First-principles data

BaRhIn2 (001) surface (Cmcm, orthorhombic), t_film = 8.0 Å by rMS-RPBEl => electron work function 3.38 eV
V7Cr (100) surface (I4/mmm, tetragonal), t_film = 10.4 Å by OFR2 => electron work function 4.80 eV
CaIn2Ir4Ge4, (001) thin film, thickness t ≈ 13 Å (ordered-cell indices), Sn substitution at the outermost Ge sites by DFT (LDA) => electron work function 4.67 eV
TiNbNi (010) surface (Ima2, orthorhombic), t_film = 12.1 Å by hybrid DFT (HSE06) => electron work function 3.45 eV
V2Co2Au (100) surface (P4/mbm, tetragonal), t_film = 13.6 Å by rev-vdW-DF2 => electron work function 4.46 eV
RhPt4 (10-11) surface (R-3m, rhombohedral), t_film = 9.5 Å by SOGGA => electron work function 5.51 eV
BaPd2P4 (100) surface (I4/mmm, tetragonal), t_film = 10.2 Å by hybrid DFT (HSE06) => electron work function 4.29 eV
Sc3Rh2Al (101) surface (P4/mmm, tetragonal), t_film = 12.3 Å by HISS+SOC => electron work function 3.44 eV
CaRh2Ge2 (100) surface (P4/nmm, tetragonal), t_film = 6.3 Å by DFT (r2SCAN) => electron work function 3.92 eV
Ru2Co3, (001) thin film, roughly 13 Å in thickness, a {110} face of the cubic parent, outermost ruthenium substituted with copper by hybrid DFT (HSE06) (remark: doubtful) => electron work function 4.15 eV
Ti2Co3Ga (10-10) surface (P-3m1, trigonal), t_film = 3.5 Å by r²SCAN+rVV10 (remark: doubtful) => electron work function 4.00 eV
TaVSi (100) surface (P4/nmm, tetragonal), t_film = 5.3 Å by DFT (r2SCAN) => electron work function 4.47 eV